First-principles data

We ran r2SCAN on sodium tetrathiovanadate (Na3VS4) in #114 and found that its E_f is -1.2 eV atom⁻¹.